When RbCl (Fm-3m) (on the lattice of KCl) is calculated with LDA, the computed energy band gap is 5.39 eV. In the lab, unstrained RbCl (Fm-3m) shows a band gap of 8.3 eV. We ran PBEsol on Y6ScAlN8 (C2/m) (remark: doubtful: the gap is so narrow that the bands may be crossed or inverted) and found that its computed energy band gap is 0.12 eV.